Simulation summary

## (110) β-HgS surface [F-43m], d_slab = 22.9 Å
PBEsol+D3(BJ) results
IP: 5.54 eV
measured: HgS (phase not stated): ionisation energy 5.9 eV (photoelectric threshold)